{"compound": "Si(001)-(2×1):H surface, apart from the reacting sites", "system": "reaction SiH3* + H* → SiH2* + H2(g) (elimination from an adsorbed fragment; the group's H leaves with the other site's H, and its Si atom bonds to that site) at neighbouring atoms of two dimers in one row (Si-SiH3 and Si-H), 2.36 nm² cell", "method": "r²SCAN+rVV10", "H-H distance at the transition state (a bond that the reaction forms) [Å]": 0.93, "Si-Si distance at the transition state (a bond that the reaction forms) [Å]": 2.93, "Si-H distance at the transition state (a bond that the reaction breaks, shorter of two) [Å]": 1.75, "Si-H distance at the transition state (a bond that the reaction breaks, longer of two) [Å]": 2.18, "lower bound on the transition state's imaginary frequency [cm-1]": 1174}
{"compound": "amorphous SiO2 dried to 1.4 free OH per nm², with strained Si atoms exposed", "system": "reaction O-H* + GeH4 → O-GeH3* + H2, 1.45 nm² cell", "method": "r²SCAN+rVV10", "remark": "one patch of a glass that a learned potential made; the slab has a lower form", "H-H distance at the transition state (a bond that the reaction forms) [Å]": 0.89, "Ge-O distance at the transition state (a bond that the reaction forms) [Å]": 2.24, "O-H distance at the transition state (a bond that the reaction breaks) [Å]": 1.38, "Ge-H distance at the transition state (a bond that the reaction breaks) [Å]": 1.89, "lower bound on the transition state's imaginary frequency [cm-1]": 1056}
{"compound": "otherwise clean 2×1-reconstructed Ge(001) under an in-plane strain of −3.0%", "system": "reaction H* + H* → H2(g) (recombinative desorption) at neighbouring atoms of two dimers in one row (Ge-H and Ge-H), 2.41 nm² cell", "method": "r²SCAN+rVV10", "H-H distance at the transition state (a bond that the reaction forms) [Å]": 0.86, "Ge-H distance at the transition state (a bond that the reaction breaks, shorter of two) [Å]": 2.06, "Ge-H distance at the transition state (a bond that the reaction breaks, longer of two) [Å]": 2.06, "lower bound on the transition state's imaginary frequency [cm-1]": 118}
{"compound": "β-Si3N4(0001) (NH2: 6.0/nm², NH: 6.0/nm²)", "system": "reaction N-H* + SiH2I2 → N-SiHI2* + H2 (first ligand exchange), 1.50 nm² cell", "method": "r²SCAN+rVV10", "H-H distance at the transition state (a bond that the reaction forms) [Å]": 1.02, "Si-N distance at the transition state (a bond that the reaction forms) [Å]": 1.79, "N-H distance at the transition state (a bond that the reaction breaks) [Å]": 1.34, "Si-H distance at the transition state (a bond that the reaction breaks) [Å]": 1.78, "lower bound on the transition state's imaginary frequency [cm-1]": 1403}
{"compound": "Si(001) 2×1 surface without co-adsorbates", "system": "reaction H* + H* → H2(g) (recombinative desorption) at facing atoms of two dimer rows (Si-H and Ge-H), 2.36 nm² cell", "method": "r²SCAN+rVV10", "remark": "a bare dimer is flat rather than buckled in some state", "H-H distance at the transition state (a bond that the reaction forms) [Å]": 0.99, "Si-H distance at the transition state (a bond that the reaction breaks) [Å]": 1.94, "Ge-H distance at the transition state (a bond that the reaction breaks) [Å]": 2.00, "lower bound on the transition state's imaginary frequency [cm-1]": 574}
{"compound": "otherwise clean (10-10)-oriented GaN surface", "system": "reaction H* + H* → H2(g) (recombinative desorption) at two bonded surface atoms (Ga-H and N-H), 1.32 nm² cell", "method": "r²SCAN+rVV10", "H-H distance at the transition state (a bond that the reaction forms) [Å]": 0.94, "Ga-H distance at the transition state (a bond that the reaction breaks) [Å]": 1.88, "N-H distance at the transition state (a bond that the reaction breaks) [Å]": 1.55, "lower bound on the transition state's imaginary frequency [cm-1]": 1194}
{"compound": "amorphous Si2N2O surface terminated with 1.7 NH2, 3.4 OH and 3.4 NH groups per nm²", "system": "reaction O-H* + PH2(tBu) → O-PH(tBu)* + H2 (PH2(tBu) = (tert-butyl)phosphine), 1.18 nm² cell", "method": "r²SCAN+rVV10", "remark": "one patch of a glass that a learned potential made; the slab has a lower form", "H-H distance at the transition state (a bond that the reaction forms) [Å]": 1.27, "P-O distance at the transition state (a bond that the reaction forms) [Å]": 1.88, "O-H distance at the transition state (a bond that the reaction breaks) [Å]": 1.07, "P-H distance at the transition state (a bond that the reaction breaks) [Å]": 1.85, "lower bound on the transition state's imaginary frequency [cm-1]": 815}